DFT results

1. model 4 of the SiO2/Si(001) interface, Si dangling bond (backed by three Si, a centre of the Pb family) near the interface, 1.3 Å into the Si from interface 1, total charge 0, reaction: Si• + H2 → Si-H + H: LC-ωPBE (remark: one path at one site in one model; the released atom ends up bonded, not free; the same calculation in HSE06 missed its lab check) forward barrier 0.88 eV, reverse barrier 0.59 eV, reaction energy (final less initial state) 0.29 eV
2. the gas-phase dissociative electron attachment e⁻ + TiCl(OEt) → Ti(OEt)⁻ + Cl: B2GP-PLYP-D3(BJ)//ωB97X-D3(BJ) (remark: not checked against measurements) thermochemical threshold energy at 0 K 4.67 eV
3. one Pd atom on free-standing pristine monolayer 1H-MoSe2: r2SCAN+rVV10 (remark: this method missed its lab check) binding energy (at its deepest site, against the free atom, positive if bound) 2.49 eV, energy relative to the free atom (at the transition state for passing through) 0.85 eV, energy relative to bulk Pd (at its deepest site) 1.95 eV, energy relative to bulk Pd (at the transition state for passing through) 5.29 eV
4. Mo(CO)6(a) → Mo(CO)5(a) + CO(a) on oxygen-precovered molybdenum (110) at 4.6 O nm⁻², periodic surface cell of 1.75 square nanometres: harmonic transition-state theory on r2SCAN+rVV10//rev-vdW-DF2 (remark: the same calculation in rev-vdW-DF2 missed its lab check on clean surfaces' barriers; may be too fast, as any rise to the separated fragments isn't counted) log10 of the forward rate constant in s⁻¹ (200 °C) 9.8, log10 of the forward rate constant in s⁻¹ (300 °C) 10.2, log10 of the forward rate constant in s⁻¹ (400 °C) 10.6, log10 of the reaction probability per collision from the gas (300 °C, if the layer doesn't block it) 0.0
5. wurtzite-type AlN with scandium substituted on 27.1% of the cation sites, (0001)-oriented film at 0% epitaxial strain, biaxial, one Al35Sc13N48 special quasirandom structure, uniform switching through the hexagonal layered (h-BN-type) phase: PBEsol spontaneous polarization (half the charge switched along c) 114.7 μC/cm²
6. orthorhombic Al3Ni (No. 62), geometry optimized at the r²SCAN level, axis convention c < a < b: HSE06 product ρλ of resistivity and mean free path (constant mean free path, along a) 18.3 ×10⁻¹⁶ Ω m², product ρλ of resistivity and mean free path (constant mean free path, along b) 12.4 ×10⁻¹⁶ Ω m², product ρλ of resistivity and mean free path (constant mean free path, along c) 15.8 ×10⁻¹⁶ Ω m², product ρλ of resistivity and mean free path (constant mean free path, from the conductivity's mean over directions) 15.1 ×10⁻¹⁶ Ω m²
7. dissociation of adsorbed SiBr2CH3 into adsorbed CH3 and SiBr2 on Si-terminated C49 TiSi2(021) (lattice parameters a < c < b): RPBE//rev-vdW-DF2 (remark: a lower path, on which other bonds change too, may exist) activation barrier from the adsorbed reactant 1.74 eV
8. single oxygen vacancy near the interface between (100)-oriented orthorhombic Hf0.5Zr0.5O2 and the amorphous SiO2 beneath it, distance to interface 1 = 3.0 Å, in a-SiO2, Si coordination number 2: HISS (remark: one site in one model; the same calculation in HSE06 missed its lab check) transition level above valence band of orthorhombic Hf0.5Zr0.5O2 (+2/0) 3.00 eV
9. H2* dissociation to 2 H* on Pt(111): harmonic transition-state theory on rev-vdW-DF2 (remark: this method missed its lab check on barriers; the path may rise further; probably too high; it probably has a faster way to split; only an estimate, as no saddle converged) log10 of the forward rate constant in s⁻¹ (200 °C) 11.7, log10 of the forward rate constant in s⁻¹ (300 °C) 11.8, log10 of the forward rate constant in s⁻¹ (400 °C) 11.8, log10 of the backward rate constant in s⁻¹ (300 °C, per site at unit coverages) 6.7, log10 of the reaction probability per collision from the gas (300 °C) -0.2
10. the gas-phase ion-pair formation e⁻ + Se(SiMe3)F → Se(SiMe3)⁺ + F⁻ + e⁻: ωB97M-V//ωB97X-D3(BJ) (remark: not checked against measurements) thermochemical threshold energy at 0 K 8.40 eV
11. clean Si(001)-2×1, with one Sn atom in the nearest like top site that isn't bonded to the site, reaction GeH4(g) → GeH3* + H* (dissociative adsorption) at the two atoms of one dimer (bare Si and bare Si), 2.36 nm² cell: transition-state theory on r2SCAN+rVV10 (remark: this method missed its lab check on barriers) log10 of the rate of crossing the barrier in s⁻¹ (from the gas at 1 Torr, per free site, 400 °C) 3.0, log10 of the rate of crossing the barrier in s⁻¹ (from the gas at 1 Torr, per free site, 600 °C) 3.0, log10 of the rate of crossing the barrier in s⁻¹ (from the gas at 1 Torr, per free site, 800 °C) 3.0, log10 of the rate of crossing the barrier in s⁻¹ (from the gas at 1 Torr, per free site, 1000 °C) 3.1, log10 of the rate constant of crossing the barrier in s⁻¹ (from the adsorbed state, 400 °C) 9.7, log10 of the rate constant of crossing the barrier in s⁻¹ (from the adsorbed state, 600 °C) 10.3
12. layered hexagonal (held flat) Al0.75Sc0.25N with Y on 12.5% of the cation sites, stress-free, one quasi-random Al30Sc12Y6N48 cell: r2SCAN+rVV10 effective coordination number of N 4.3, mean bond length of N 2.032 Å
13. structurally rearranged, initially clean (001) face of monoclinic HfO2 with 5.7 oxygen atoms per square nanometer each replaced by 2 Br, in-plane supercell area: 1.05 nm2: RPBE//r2SCAN+rVV10 (remark: a rebuilt layer, which a real surface needn't reach) shift of the vacuum level from the unmodified surface (against the potential deep in the slab) 0.53 eV
14. β-Si3N4 (No. 176), Si-on-N antisite neighboring a vacancy on the N sublattice, charge -2, on the N site with 3 Si at 1.73 to 1.74 Å, atom: N with 3 Si at 1.66 to 1.82 Å, 2.8 Å from the defect: PBEsol ΔSCF on r2SCAN geometries (remark: such values missed their lab check) core-level N 1s binding-energy shift (relative to the same site in the perfect crystal) -1.99 eV, core-level N 1s binding-energy shift (relative to the mean over N's sites in the perfect crystal) -1.89 eV
15. gaseous AlI2, name: aluminium diiodide: binary-encounter-Bethe (BEB) theory on Hartree-Fock orbitals with an ωB97M-V threshold (remark: not checked against measurements) peak total electron-impact ionization cross section 13.9 Å², electron energy at the peak of the ionization cross section 51 eV
16. amorphous In-Ga oxide (In:Ga = 1:1), H atom (neighbours In at 1.77 Å (which has 4 O); nearest O at 2.58 and 2.85 Å) at interstitial H (charge -1; as H on metal; nearest metals In at 1.8 Å, Ga at 2.7 Å, In at 2.8 Å, Ga at 2.9 Å and Ga at 3.1 Å): HSE06 on r2SCAN geometries (remark: such values missed their lab check, which had only other elements; a learned potential made the glass; usually not the lowest form at this charge) quadrupole coupling C_Q of ²H 0.053 MHz, field-gradient asymmetry η 0.05
17. aqueous cleavage of the Si-O bond of Si(CH3)(OH)2-OSiH3 (a cluster model of a low-k organosilicate) by water (helped by NH4⁺), associative attack at 1 molar etchant, with 3 more water molecules included explicitly: r2SCAN-D4/SMD//B3LYP-D4 (remark: this method missed its lab check; the change with temperature is unreliable) log10 of the Eyring rate per bond in s⁻¹ (80 °C, 1 mol/L of etchant) -3.0
18. gas-phase electron-impact dissociative ionization SeO2(OH) + e⁻ → O⁺ + SeO(OH) + 2e⁻: r2SCAN-D4//ωB97X-D3(BJ) (remark: not checked against measurements) thermochemical threshold energy at 0 K 16.47 eV
19. [SbF5(OH)]- (solvent: water), octahedral coordination, spin singlet: ωB97M-V/SMD//B3LYP-D4 with no outer waters lowest Wiberg bond order from Sb to F 0.50, highest Wiberg bond order from Sb to F 0.51, Wiberg bond order from Sb to hydroxide 0.68
20. low-density amorphous InGaZnO4 (5.24 g/cm³), In atom (bonded to 5 O at 2.06 to 2.27 Å), no defects, quench #8: r2SCAN (remark: such values missed their lab check, which had only other elements; a learned potential made the glass) quadrupole coupling C_Q of ¹¹⁵In -189 MHz, field-gradient asymmetry η 0.66
21. ferroelectric o-phase (Pca21) Hf0.5Zr0.5O2 (001) layer between two grounded Au (111) contacts, thickness = 8 cation planes, ordered alloy configuration, misfit strain applied to the fcc Au electrodes, abrupt interfaces and a single domain assumed, polarization w.r.t. nonpolar cubic fluorite: PBEsol on r2SCAN+rVV10 geometries (remark: the same calculation in r2SCAN+rVV10 missed its lab check; an electrode reconstructed; includes any change in the interface's bonding) change in the electron barrier on polarization switching (pointing away from the electrode minus toward it) 0.05 eV
22. polar orthorhombic (Pca21) HfO2 with Ce on 6.25% of the cation sites, mechanically free, single Hf30Ce2O64 SQS, monodomain, long axis as 1, polarization as 3, sign of P taken from the fluorite reference: r2SCAN+rVV10 clamped-ion piezoelectric constant e33 0.63 C/m², internal-strain part of the piezoelectric constant e33 -2.12 C/m², clamped-ion elastic constant C33 445 GPa
23. gaseous [AlI3]2, name: aluminium triiodide dimer: ωB97M-V//ωB97X-D3(BJ) I 5p share of the orbital emptied by vertical ionization 98 %, root-mean-square radius of the orbital emptied by vertical ionization 3.0 Å
24. rutile SnO2 (No. 136), Sn-vacancy-assisted migration of Sn-site Si, path: the lowest for long-range travel along one line, charge -4: HSE06 (remark: a rival form or path lies close; not checked against measurements) lowest principal value of the saddle's elastic dipole less the ground state's orientation average (positive if it expands the crystal) -10.5 eV, middle principal value of the saddle's elastic dipole less the ground state's orientation average (positive if it expands the crystal) 5.3 eV, highest principal value of the saddle's elastic dipole less the ground state's orientation average (positive if it expands the crystal) 12.0 eV